First-principles data

crystal & functional & remark & result \\
\hline
P-6m2 MoP(10-10) on Pmn21 Cu2CdSiS4(010), fit 3 & r²SCAN+rVV10 & this method failed a lab check: work of separation & work of separation 0.638 J/m² \\
K₂UO₄(001) (I4/mmm) contacted by NbN(100) (Fm3̄m) & r²SCAN+rVV10 with HSE06 band edges & this method failed a lab check: a barrier's change between two metals on one substrate & electron barrier 0.670 eV; hole barrier 2.61 eV \\
film of Pt(111) on SrHfO₃(001) (orthorhombic perovskite type) & r²SCAN+rVV10 & this method failed a lab check: a work of adhesion's change between two substrates & work of separation 1.44 J/m²; work of adhesion (at most twice the metal's surface energy) 1.44 J/m²; contact angle 108 degrees \\
CoAl₂O₄(110) (Fd3̄m) grown on ZnSe(110) (F4̄3m) & r²SCAN+rVV10 & - & work of separation 1.07 J/m²; shortest distance across 1.95 Å; interface dipole -0.150 eV \\
RbLuO₂(0001) (R3̄m)/YPO₄(110) (I4₁/amd), lattice match 2 & r²SCAN+rVV10 with HSE06 band edges & - & valence offset (film less substrate) 5.78 eV; conduction offset (film less substrate) 3.08 eV \\
K₂PaF₇(001) (C2/c)/SnO₂(110) (P4₂/mnm) & r²SCAN+rVV10 with HSE06 band edges & - & valence offset (film less substrate) -2.44 eV; conduction offset (film less substrate) 0.632 eV \\
Pt(110) (Fm3̄m) grown on Y₂O₃(110) (Ia3̄) & r²SCAN+rVV10 & this method failed a lab check: work of separation & work of separation 1.88 J/m² \\
Pd₃Te₂(010) (Cmcm) grown on La₂O₃(110) (Ia3̄) & r²SCAN+rVV10 & this method failed a lab check: work of separation & work of separation 0.936 J/m² \\
2D heterostructure LaOBr/PdSe₂ & r²SCAN+rVV10 with HSE06 band edges & this method failed a lab check: barrier for holes & hole barrier from the lower sheet into the upper 1.98 eV \\
R-3m PdCoO2(0001) on P42/mnm FeF2(110) & r²SCAN+rVV10 with HSE06 band edges & this method failed a lab check: a barrier's change between two metals on one substrate & electron barrier 2.16 eV; hole barrier 1.55 eV \\
Nb(100) (Im3̄m) grown on Ga₂O₃(011̄2) (R3̄c) & r²SCAN+rVV10 & this method failed a lab check: work of separation & work of separation 2.81 J/m² \\
Bi₂Ir₂O₇(100) (Fd3̄m) grown on Ag₂BaSnSe₄(001) (I222) & r²SCAN+rVV10 & - & shortest distance across 2.24 Å; interface dipole -0.428 eV \\